Computed values

| crystal | functional | remark | bond cleavage energy at 0 K [eV] |
|---|---|---|---|
| gas-phase dissociation GeMe3(O2CH) → GeMe2(O2CH) + CH3 | r²SCAN-D4//ωB97X-D3(BJ) | not checked against measurements | 3.21 |